Computed values

gaseous CrO2F2, name: difluorodioxochromium / binary-encounter-Bethe (BEB) theory on G0W0 levels//ωB97X-D3(BJ) (remark: not checked against measurements) / total electron-impact ionization cross section at 15 eV 0.118 Å² / total electron-impact ionization cross section at 20 eV 1.36 Å² / total electron-impact ionization cross section at 30 eV 3.81 Å² / total electron-impact ionization cross section at 50 eV 6.48 Å² / total electron-impact ionization cross section at 70 eV 7.61 Å² / total electron-impact ionization cross section at 100 eV 8.17 Å²
gaseous CoOF, name: fluorooxocobalt / binary-encounter-Bethe (BEB) theory on G0W0 levels//ωB97X-D3(BJ) (remark: not checked against measurements) / total electron-impact ionization cross section at 15 eV 0.388 Å² / total electron-impact ionization cross section at 20 eV 1.52 Å² / total electron-impact ionization cross section at 30 eV 3.25 Å² / total electron-impact ionization cross section at 50 eV 5.08 Å² / total electron-impact ionization cross section at 70 eV 5.82 Å² / total electron-impact ionization cross section at 100 eV 6.20 Å²